r2SCAN gives KHCO<sub>2</sub> [Cmcm] a calculated energy gap of 4.79 eV.
HSE06 gives VO<sub>3</sub>H [P2<sub>1</sub>/m] a calculated energy gap of 3.45 eV.
HSE06 gives Ag<sub>4</sub>B<sub>9</sub>Se<sub>9</sub> [P-1] a calculated energy gap of 1.73 eV.
HSE06 gives NaLi<sub>2</sub>PdCl<sub>6</sub> [P1] a calculated energy gap of 1.84 eV.
HSE06 predicts that KTlIrF6 [P-31c] has a calculated energy gap of 2.06 eV.
HSE06 predicts that BaSrGeSe4 [P21/m] has a calculated energy gap of 2.46 eV.
HSE06 predicts that Ba2CaAs2 [P21/c] has a calculated energy gap of 2.09 eV.
HSE06 gives MnN2F4 [C2/m] a calculated energy gap of 3.12 eV.
HSE06 predicts that Co2Ti3V(PO4)6 [P1] has a calculated energy gap of 1.48 eV.
HSE06 predicts that Ac<sub>2</sub>NpN<sub>2</sub>Te<sub>2</sub> [C2/m] has a calculated energy gap of 0.97 eV.
HSE06 gives MgFeTiO<sub>4</sub> [P4<sub>1</sub>] a calculated energy gap of 2.35 eV.
HSE06 predicts that Li2EuPb [Fm-3m] has a calculated energy gap of 0.00 eV.
r2SCAN predicts that AlSnF<sub>5</sub> [Immm] has a calculated energy gap of 4.09 eV.
HSE06 gives Na3Er2PuS6 [C2/m] (remark: 4f levels left out) a calculated energy gap of 2.72 eV.
r2SCAN predicts that LaAuInGa<sub>2</sub> [Imm2] has a calculated energy gap of 0.00 eV.
HSE06 predicts that NiPd [Cmcm] has a calculated energy gap of 0.00 eV.